4H-SiC, complex of a boron-for-carbon substitution and a carbon vacancy (BC–VC), 4H polytype, charge +1, on the C site with 4 Si at 1.89 Å, atom: B with 4 Si at 1.87 to 1.95 Å, part of the defect by r2SCAN meta-GGA -> ground-state q_Bader(B) -2.53 e
amorphous Al2O3 with 7.2 F atoms/nm², B atom (in BCl2; bonded to 2 Cl, and to O of the surface) of reacted BCl3 (split into BCl2 (on O) and Cl (on Al)), adsorption density 0.90 nm⁻² by r²SCAN on r²SCAN+rVV10 geometries (remark: one small patch, and a learned potential made the glass; the surface is metastable, as it has a lower form; other products may be lower) -> ground-state partial charge on B from Bader analysis 2.18 e, B Bader charge (core-hole state, incl. hole charge) 1.24 e, core-hole-induced increase in the adsorbate's Bader electron count (overestimates CT) 0.48
Ru(0001), with a quarter layer of O in hcp hollows (2×2), B atom (in BH2; bonded to 2 H, and to O and 3 Ru of the surface) of reacted BH3 (split into BH2 (on O and Ru) and H (on Ru)), coverage 0.99 per nm² by r²SCAN on r²SCAN+rVV10 geometries (remark: other products may be lower) -> ground-state partial charge on B from Bader analysis 1.54 e, B Bader charge (core-hole state, incl. hole charge) 0.54 e, core-hole-induced increase in the adsorbate's Bader electron count (overestimates CT) 1.25
CoAl (space group Pm-3m), B trapped at a vacancy of Al, B next to 8 Co and 6 Al by r2SCAN meta-GGA (remark: run without spin, though r2SCAN would give the crystal moments) -> Bader charge on B -0.32 e, V_Bader(B) 9.3 Å³
cubic NiAl (space group Pm-3m), one B atom captured by the Ni monovacancy, boron with 8 Al and 6 Ni in its coordination shell by r2SCAN meta-GGA -> Bader charge on B -1.96 e, V_Bader(B) 16.4 Å³
wurtzite GaN (space group P63mc), B on Ga's site next to O on N's site, charge +1, atom: B with 3 N at 1.53 to 1.54 Å, part of the defect by r2SCAN meta-GGA -> ground-state q_Bader(B) 2.20 e
Ir(111), with a quarter layer of O in fcc hollows (2×2), B atom (bonded to 3 F, and to O of the surface) of intact adsorbed BF3, coverage 0.98 per nm² by r²SCAN on r²SCAN+rVV10 geometries (remark: a bond of the surface opens) -> ground-state partial charge on B from Bader analysis 2.45 e, B Bader charge (core-hole state, incl. hole charge) 2.25 e, core-hole-induced increase in the adsorbate's Bader electron count (overestimates CT) 0.63
Si(100)-(2×1):H with H–Si–Si–H dimers, B atom (in B2H5; bonded to 3 H and B, and to Si of the surface) of the adsorbed product of the step Si-H* + B2H6 → Si-B2H5* + H2, adsorption density 0.85 nm⁻² by r²SCAN on r²SCAN+rVV10 geometries (remark: the product may have lower forms; less sure, as electrons probably drifted into a level that the hole pulls down) -> B Bader charge (core-hole state, incl. hole charge) -0.54 e, core-hole-induced increase in the adsorbate's Bader electron count (overestimates CT) 0.58
cubic Co (space group Fm-3m), migration of the boron interstitial, FM state, at the energy maximum along the 3D migration path, B 6-fold coordinated to Co by RPBE -> Bader charge on B -0.12 e, V_Bader(B) 7.0 Å³, local magnetic moment on B 0.11 Bohr magnetons, net magnetic moment change vs. the perfect lattice -2.5 Bohr magnetons
bare Mo(110) slab, B atom (in BCl; bonded to Cl, and to 4 Mo of the surface) of reacted BCl3 (split into BCl (on Mo) and 2 × Cl (on Mo)), adsorption density 0.89 nm⁻² by r²SCAN on r²SCAN+rVV10 geometries (remark: other products may be lower) -> ground-state partial charge on B from Bader analysis 0.12 e, B Bader charge (core-hole state, incl. hole charge) -0.73 e, core-hole-induced increase in the adsorbate's Bader electron count (overestimates CT) 1.39
pristine am-InGaZnO4 surface, B atom (in a molecule with no bond to the surface; bonded to 4 H and B; one of 2 alike) of intact adsorbed B2H6, adsorption density 0.86 nm⁻² by r²SCAN on r²SCAN+rVV10 geometries (remark: one small patch, and a learned potential made the glass; at best metastable, as a reacted form is lower) -> ground-state partial charge on B from Bader analysis 1.83 e, B Bader charge (core-hole state, incl. hole charge) -0.05 e, core-hole-induced increase in the adsorbate's Bader electron count (overestimates CT) 0.24, range of initial-state B 1s core-level shifts among like atoms (max − min) 0.32 eV
cubic RuSi (space group Pm-3m), interstitial boron (B_i), lowest-energy site, B coordinated by 2 Si and 4 Ru by r2SCAN meta-GGA -> Bader charge on B -1.45 e, V_Bader(B) 9.2 Å³